Calculated properties

When the (100) surface of BiGaO$_{3}$ (space group #62) (t$_{film}$ = 8.4 Å) is calculated with DFT (r2SCAN), the electron affinity is 3.01 eV. When the (001) surface of CdK$_{2}$S$_{4}$Sn (space group #121) (t$_{film}$ = 13.4 Å) is calculated with hybrid DFT (HSE06), the electron affinity is 5.27 eV. We ran hybrid DFT (HSE06) on the (100) surface of Y2VAsO8 (space group I-4m2) (3.5 Å film) and found that its electron affinity is 2.91 eV. As measured, Sb2Se3 (Pnma) has an electron affinity of 4.15 eV. When a sheet of Sb2Se3 (space group P21/c) (1 layer) is calculated with HSE06+D3(BJ), the electron affinity is 3.63 eV. We ran DFT (r2SCAN) on the (10-10) surface of KRhSe$_{2}$ (space group #164) (t$_{film}$ = 6.6 Å) and found that its electron affinity is 4.15 eV. When the (100) surface of AuI$_{7}$Pb$_{2}$ (space group #2) (t$_{film}$ = 12.9 Å) is calculated with hybrid DFT (HSE06), the electron affinity is 4.80 eV. We ran LAK on the (110) surface of O$_{3}$ReSr (space group #12) (t$_{film}$ = 15.6 Å) and found that its electron affinity is 2.53 eV. When a 2D sheet of ordered ZrSe$_{1.5}$Te$_{0.5}$ is calculated with rMGGAC, the electron affinity is 5.03 eV. When the (100) surface of In$_{3}$N$_{2}$P (space group #44) (t$_{film}$ = 7.4 Å) is calculated with hybrid DFT (HSE06), the electron affinity is 4.17 eV. When the (11-20) surface of Al$_{3}$AsGaP$_{3}$ (space group #156) (t$_{film}$ = 3.9 Å) is calculated with DFT-LDA, the electron affinity is 3.94 eV. When the (010) surface of Ag$_{3}$BrI$_{2}$ (space group #44) (t$_{film}$ = 13.5 Å) is calculated with r2SCAN+D4, the electron affinity is 4.25 eV. When a (100)-oriented film of CdCl$_{2}$F$_{2}$Rb$_{2}$ (thickness t ≈ 9 Å (ordered-cell indices), Cu substitution at the outermost Cd sites) is calculated with hybrid DFT (HSE06), the electron affinity is 3.98 eV. When a 2D sheet of GeTe$_{4}$Ti (space group #36) (thickness of 2 layers) is calculated with rVV10, the electron affinity is 4.41 eV. We ran DFT (r2SCAN) on the (100) surface of rubidium calcium fluoride (space group #127) (t$_{film}$ = 12.5 Å) and found that its electron affinity is 1.16 eV. When a (010)-oriented film of Ga$_{2}$HgSe$_{2}$ (~9 Å slab cut parallel to the {11-20} planes of the hexagonal parent structure) is calculated with DFT (PBEsol), the electron affinity is 4.17 eV. When the (110) surface of Ga3PAs2 (space group C2221) (10.6 Å film) is calculated with DFT (PBEsol), the electron affinity is 4.09 eV. We ran DFT (PBEsol) on the (110) surface of Mg$_{3}$Pb$_{4}$Se$_{7}$ (space group #12) (t$_{film}$ = 8.0 Å) and found that its electron affinity is 3.27 eV. When a (010)-oriented film of Ag$_{3}$F$_{7}$Mn (thickness t ≈ 11 Å (ordered-cell indices), Cu substitution at the outermost Ag sites) is calculated with vdW-DF2, the electron affinity is 6.46 eV. We ran DFT (PBEsol) on the (010) surface of Ag$_{2}$GeSTe$_{2}$ (space group #36) (t$_{film}$ = 10.9 Å) and found that its electron affinity is 4.83 eV. When the (001) surface of O$_{2}$SnZn (space group #2) (t$_{film}$ = 13.3 Å) is calculated with hybrid DFT (HSE06), the electron affinity is 3.38 eV. We ran TASK on the (001) surface of ullmannite-type IrSSb (t$_{film}$ = 6.0 Å) and found that its electron affinity is 4.14 eV. We ran DFT (PBEsol) on the (100) surface of cesium uranate (space group #139) (t$_{film}$ = 6.5 Å) and found that its electron affinity is 2.64 eV. We ran DFT (PBEsol) on the (110) surface of Y3CuO6 (space group P-1) (11.5 Å film) and found that its electron affinity is 4.96 eV. We ran DFT (r2SCAN) on the (001) surface of strontium orthosilicate (space group #70) (t$_{film}$ = 12.9 Å) and found that its electron affinity is 1.91 eV. We ran DFT-LDA on the (101) surface of tetragonal scheelite BVO (t$_{film}$ = 14.0 Å) and found that its electron affinity is 4.02 eV. When a (110)-oriented film of O$_{2}$RbSc (thickness t ≈ 10 Å (ordered-cell indices), Na substitution at the outermost Rb sites) is calculated with hybrid DFT (HSE06), the electron affinity is 1.61 eV. We ran hybrid DFT (HSE06) on the (100) surface of HKSe$_{3}$ (space group #2) (t$_{film}$ = 6.3 Å) and found that its electron affinity is 3.13 eV. We ran AM05 on the (001) surface of H$_{2}$PdRb$_{2}$ (space group #139) (t$_{film}$ = 19.0 Å) and found that its electron affinity is 0.40 eV. We ran MS0 on the (11-20) surface of Cl$_{2}$INa (space group #194) (t$_{film}$ = 10.9 Å) and found that its electron affinity is 4.01 eV. When the (110) surface of Sn$_{2}$SrTe$_{3}$ (space group #26) (t$_{film}$ = 12.1 Å) is calculated with r2SCAN+rVV10, the electron affinity is 3.36 eV. When the (100) surface of HfGeSe (space group P4/nmm) (7.4 Å film) is calculated with HSEsol+SOC, the electron affinity is 4.49 eV. We ran DFT (PBEsol) on the (11-20) surface of Sr2AsI (space group R-3m) (9.1 Å film) and found that its electron affinity is 2.39 eV.